HSE06 gives K2Hf3O6(O2) (space group Cmcm) a ΔH_f of -2.83 eV per atom.

r²SCAN+rVV10 gives Sc2Zn2O (space group Fd-3m) a ΔH_f of -1.25 eV per atom.

r²SCAN predicts that intermetallic Fe2Co (space group P-3m1) has a ΔH_f of -0.17 eV per atom.

r²SCAN0 predicts that CsYO2 (cesium yttrium oxide) (space group P6_3/mmc) has a ΔH_f of -2.90 eV per atom.

r²SCAN gives Mg2Ta2V2O9 (magnesium tantalum vanadium oxide) (space group P-3c1) a ΔH_f of -2.90 eV per atom.

r²SCAN predicts that CuAu2NbTeSe3 (space group Cm) has a ΔH_f of -0.44 eV per atom.

r²SCAN gives Mg2CoH6 (magnesium cobalt hydride) (space group P6_3mc) a ΔH_f of -0.21 eV per atom.

r²SCAN predicts that Bi3Ti3O11 (bismuth titanium oxide) (space group P2/c) has a ΔH_f of -2.32 eV per atom.

r²SCAN predicts that AlIr2O6 (aluminum iridium oxide) (space group Pnnm) has a ΔH_f of -1.54 eV per atom.

r²SCAN+U gives Bi2FeGaO6 (space group Pc) a ΔH_f of -1.63 eV per atom.

r²SCANh gives BeZnP4 (space group C2221) a ΔH_f of -0.35 eV per atom.

r²SCAN+rVV10 predicts that Cs2AgVSe4 (cesium silver vanadium selenide) (space group Fddd) has a ΔH_f of -1.05 eV per atom.

r²SCAN predicts that AlSb (space group Pm-3n) has a ΔH_f of -0.08 eV per atom. Experiment gives AlSb (cubic, F-43m) a formation enthalpy of -50.2 kJ/mol (298 K).

r²SCAN+rVV10 predicts that Si3C4 (space group Pbam) has a ΔH_f of -0.18 eV per atom.

r²SCAN predicts that intermetallic CoPt2 (space group P-3m1) has a ΔH_f of -0.11 eV per atom.

r²SCAN+rVV10 gives Ag3Au3Ge10P12 (space group R3m) a ΔH_f of -0.06 eV per atom.

r²SCAN+rVV10 gives Cd7SiAs6 (space group P213) a ΔH_f of -0.14 eV per atom.

r²SCAN gives Sc3SeS2 (space group P-3m1) a ΔH_f of -2.01 eV per atom.

r²SCAN predicts that PrZn3P3 (praseodymium zinc phosphide) (space group P6_3/mmc) has a ΔH_f of -0.72 eV per atom.

r²SCAN gives LiZr3C2ON (space group P4/mmm) a ΔH_f of -1.56 eV per atom.

SCAN predicts that Zr3Nb3O3N7 (space group Cm) has a ΔH_f of -1.99 eV per atom.

HSE06 gives Na2Cd3HfO6 (sodium cadmium hafnium oxide) (space group Fddd) a ΔH_f of -1.83 eV per atom.

r²SCAN+U gives Na4WO5 (sodium tungsten oxide) (space group P-1) a ΔH_f of -2.16 eV per atom.

HSE06 gives AlSi3C3N (space group Pmn21) a ΔH_f of -0.55 eV per atom.